DFT (r2SCAN) run on Zn3V2O8 [R-3m], +1% isotropic strain within the (0001) plane finished: strain energy = 1.466 meV/atom, mean biaxial stress (tension positive) = 2.102 GPa